First-principles data

[PET-OMat-S (machine-learned potential)] NdTlS2 [R-3m], (11-20) surface, 4.1 Å film: specific surface energy = 0.42 J/m²
[PET-OMAD-S (machine-learned potential)] Sc2InSe [P63/mmc], (11-20) surface, 7.3 Å film: specific surface energy = 0.99 J/m²
[r2SCAN meta-GGA] NiBiO4 (110) [I4_1md, tetragonal], 4.7 Å slab: specific surface energy = 0.83 J/m²
[DFT (PBEsol)] Nb4InC2Bi (11-20) [P-6m2, hexagonal], 4.9 Å slab: specific surface energy = 2.07 J/m²